crystal & case & functional & remark & result \\
\hline
amorphous phase of ZrSiO4 & reaction Si-O + NH3 → Si-NH2 + H-O of one molecule with one Si-O bond, at one 1.64 Å bond picked for a low transition state, with the attacked Si bonded to 4 O, and the leaving O to 1 Si and 2 Zr at angles of 100° and 137° to the bond, with the molecule beside it, before it reacts & r2SCAN+rVV10 & a learned potential made the glass; other bonds change too & separation between the Si under attack and the departing O 1.64 Å; internuclear distance r between the attacked silicon and the nitrogen of the attacking molecule 4.42 Å; separation of the migrating hydrogen from the molecule-derived nitrogen 1.02 Å; leaving O–transferred H separation 4.37 Å \\
interstitial O near the interfaces of ZrO2 over SiO2 on Si(001) & 6.5 Å into the Si from interface 1, the upper (001) face of Si against SiO2, bonded to 2 Si at charge 0 & HISS & one site in one model; shallow levels aren't counted & thermodynamically stable charge state across the entire band gap of Si 0.00 e \\